Ca₂Pt₂Al(110) surface (No. 15) by learned potential, on a structure that it relaxed and DFT didn't -> CO adsorption energy from a machine learning potential (structure relaxed with that potential, not DFT) -1.21 eV